According to rev-vdW-DF2, the band of the rock of CH3 bonded to two Al (mixed with the Si-O stretch of OH bonded to Al and Si; the higher in wavenumber of 2 such; one mode per cell) at the reacting site after the step O-SiMe3* + Al2Me6 → O-Al2Me5* + SiMe4 (earlier: SiMe3(NMe2) binds at O-H and loses NMe2 as HNMe2) on α-cristobalite SiO2(101) with 4.9 single silanols per nm² (1.6 nm² cell) (remark: such values missed their lab check in r2SCAN+rVV10; the product may have lower forms) has a harmonic vibrational frequency of 824 cm⁻¹.